Computed values

- monoclinic HfO2 (space group P21/c), F on O's site next to S on O's site, charge 0, spin 1/2, on the O site with 3 Hf at a mean 2.08 Å and the O site with 3 Hf at a mean 2.08 Å, about C1 symmetry, nucleus: S with 4 Hf at 2.40 to 3.03 Å, 1 F at 2.63 Å and 2 O at 2.73 to 2.75 Å, part of the defect, 2.4 Å from the atom with the most spin: DD-PBE0 on HSE06 geometries (remark: this charge is never the stable one) e²Qq/h of ³³S -7.06 MHz, net unpaired spin inside the atomic Voronoi polyhedron 0.018 electrons
- wurtzite AlN (space group P6₃mc), sulfur-scandium pair (S_{N}–Sc_{Al}), charge 0, spin 1/2, about Cs symmetry, nucleus: S with 3 Al at 2.19 Å and 1 Sc at 2.39 Å, part of the defect, 2.39 Å from the atom with the most spin: DD-PBE0 on HSE06 geometries e²Qq/h of ³³S 4.80 MHz, net unpaired spin inside the atomic Voronoi polyhedron 0.076 electrons